Computed values

formula; case; theory; remark; NQCC C_Q for ¹⁷O [MHz]; EFG asymmetry parameter η
non-crystalline InGaZnO4 formed by cooling at 270 kelvin per picosecond; "O atom (neighbours Ga at 1.84 Å (which has 4 O), Zn at 2.02 Å (4 O), In at 2.03 Å (4 O); 3.01 Å from the defect) at an O vacancy (charge 0; the missing O was bonded to 1 In and 2 Zn; nearest metals Zn at 1.7 Å, Zn at 1.7 Å, In at 2.5 Å, Ga at 3.6 Å and Zn at 3.6 Å)"; HSE06 on r²SCAN geometries; "such values missed their lab check; a learned potential made the glass"; 6.09; 0.16